r2SCAN ΔSCF on r2SCAN+rVV10 geometries predicts that a Co atom (in C12H10Co2O6; bonded to 6 C and Co) of reacted dicobalt hexacarbonyl tert-butylacetylene (rearranged) on pristine (-111) facet of m-HfO2 (areal coverage of 0.76 per square nanometer) (remark: not checked against measurements; other products may be lower; less sure for a transition metal in a compound) has an initial-state part of the Co 2p3/2 shift (relative to Co bonded to 5 C and Co in gaseous CCTBA) of 0.82 eV.